Crystal & Symmetry & Case & Method & Remark & ΔE_rxn per atom removed (overall reaction) [eV] \\
\hline
In2O3 in its bulk form & Ia-3 & etch reaction 1/2 In2O3(s) + 3 HCl(g) + DME(g) → InCl3(DME)(g) + 1.5 H2O(g) (DME = 1,2-dimethoxyethane) & r2SCAN+rVV10 & the last uptake includes an O atom's return to its site & -1.39 \\